compound  symmetry  method  result  lab value
Mg2GeZnO4  P4/mmm  r²SCAN  density 4.936 g/cm³; mean nearest-neighbour distance 2.190 angstrom; a 4.387 angstrom; c-axis lattice parameter 4.381 angstrom; mean distance between the germanium site and the 6 closest atoms 2.193 angstrom  -
Ga2AlP3  P3m1  GGA-PBE  density 3.440 g/cm³; mean nearest-neighbour distance 2.381 angstrom; a 3.883 angstrom; c-axis lattice parameter 19.17 angstrom; mean distance between the phosphorus site and the 4 closest atoms 2.384 angstrom  -
Cd2PbSSe2  I-4m2  GGA-PBE  density 5.426 g/cm³; mean nearest-neighbour distance 2.690 angstrom; a 4.433 angstrom; c-axis lattice parameter 19.38 angstrom; mean distance between the lead site and the 4 closest atoms 2.959 angstrom  -
Ge5HfN8  Pm  GGA-PBE  density 5.768 g/cm³; mean nearest-neighbour distance 1.866 angstrom; a 8.186 angstrom; lattice parameter b 3.165 angstrom; c-axis lattice parameter 8.229 angstrom; conventional unit cell angle β 118.0 degrees  -
TaNbCN  Pmn21  GGA-PBE  density 11.07 g/cm³; mean nearest-neighbour distance 2.247 angstrom  -
zirconium titanate  I-4m2  GGA-PBEsol  density 4.400 g/cm³; mean nearest-neighbour distance 1.980 angstrom; a 3.887 angstrom; c-axis lattice parameter 10.15 angstrom; mean distance between the titanium site and the 6 closest atoms 1.974 angstrom  ZrTiO4 (orthorhombic, Pbcn): density 5.15 g/cm³ (theoretical density from unit cell)
InLiO  P4/mmm  LDA  density 6.016 g/cm³; mean nearest-neighbour distance 2.119 angstrom; a 2.932 angstrom; c-axis lattice parameter 4.423 angstrom; mean distance between the lithium site and the 2 closest atoms 2.073 angstrom  -
Sn2ZrTiO6  R3m  GGA-PBEsol  density 5.889 g/cm³; mean nearest-neighbour distance 1.999 angstrom; a 5.709 angstrom; c-axis lattice parameter 14.16 angstrom; shortest interatomic distance involving Sn 2.229 angstrom  -